crystal, functional, remark, result
rutile SnO2 (301)[010] symmetric tilt grain boundary, r²SCAN, "from thin grains and few k-points, so it can be tenths of an eV off", highest occupied level relative to the bulk VBM -0.05 eV; lowest empty level relative to the bulk CBM 0.02 eV
gas-phase ion-pair dissociation e⁻ + SiCl2(OSiH3) → SiCl(OSiH3)⁺ + Cl⁻ + e⁻, r2SCAN-D4//ωB97X-D3(BJ), not checked against measurements, 0 K thermochemical threshold energy 8.34 eV